First-principles data

Compound  Symmetry  Theory  Result
CsCl-type calcium oxide  -  DFT-r2SCAN  Fröhlich α (electrons) 2.74; e⁻ polaron binding energy 191 meV; polaron mass for electrons 1.3 m_0; Fröhlich polaron coupling constant for holes 3.13; polaronic binding energy of a hole 219 meV; h⁺ polaron eff. mass 2.0 m_0
F12 Sb2 Sr1  P1̄  r²SCAN+rVV10 and r²SCAN  Fröhlich α (electrons) 5.34; e⁻ polaron binding energy 203 meV; polaron mass for electrons 3.5 m_0; average longitudinal optical (LO) phonon energy 35 meV